Task: estimate the Meep, on r2SCAN+rVV10 result for intermetallic TcAl3 (space group No. 71) (gap: HSE06, wavelength: 365, period: 100, width: 30, height: 200).
Answer: WGP transmittance at 365 nm 52 %

Task: estimate the r²SCAN result for Sr3Zn4 (space group Immm) (spin-orbit: if heavy).
Answer: 300 K resistivity of 8-nm-wide square nanowires from r2SCAN, corrected for spin-orbit interaction where applicable 42.1 μΩ·cm

Task: estimate the r²SCAN result for intermetallic VCu (space group No. 129).
Answer: calculated E_gap 0.00 eV

Q: What does r²SCAN give for the (102) surface of MgCd2ZnTe4 (space group I-4)?
A: The surface energy is 0.31 J/m2.

Task: estimate the r²SCAN result for the (131) surface of Nb10C7 (space group C2/m).
Answer: E_vac − E_F 3.47 eV

Q: What does r²SCAN give for strontium metasilicate (space group No. 221)?
A: The optical dielectric constant calculated with r2SCAN is 3.67.

Q: What does perturbation theory (r2SCAN) give for chalcopyrite LiInTe2 (space group I-42d)?
A: The AMSET input high-frequency relative permittivity is 6.4.

Task: estimate the HSE06 result for AgGaOS (space group P21/c).
Answer: magnetic moment per atom 0.00 μB/atom

Task: estimate the rev-vdW-DF2 result for PtTeICl (space group No. 11).
Answer: calculated E_gap 0.20 eV

Q: What does AMSET (on HSE06's bands) give for chalcopyrite-type CuPN2?
A: The electron mobility (μ_e) in the PD is 743.7 cm2/V·s and the μ_h (photodiode) is 39.0 cm2/V·s.

Task: estimate the r²SCAN result for palladium silicide (Pd5Si2) (space group No. 15).
Answer: formation energy per atom -0.60 eV atom⁻¹

Q: What does PBEsol, with HSE06's band energies give for zinc metagermanate ilmenite?
A: The relative contribution of acoustic modes to the resistivity of holes, to the nearest 5% is 5 %, the momentum relaxation time τ_m for holes is 6 fs, the c-axis hole mobility (tetragonal, trigonal or hexagonal crystal) is 5 cm2/V·s, the full-matrix-element hole mobility along the axis where it is largest is 5 cm2/V·s, the p-type Seebeck coefficient magnitude predicted by that model for 10¹⁸ carriers/cm³ is 730 μV K⁻¹ and the hole density-of-states effective mass (HSE06 bands) is 10.53 mₑ.

Q: What does r2SCAN+rVV10 give for Hg2GeSe4 (space group No. 82)?
A: The formation energy per atom is -0.29 eV atom⁻¹.

Q: What does r²SCAN give for Zr2As3Se (space group No. 99)?
A: The formation energy per atom is -1.08 eV atom⁻¹.

Q: What does HSE06+D3 give for WSe2 (space group R3m)?
A: The magnetic moment per atom is 0.00 μB/atom.

Q: What does phonons alone in r2SCAN, at 300 K give for intermetallic LuPtSn (space group No. 189)?
A: The electronic mean free path ℓ at T = 300 K calculated with r²SCAN is 11.2 nm.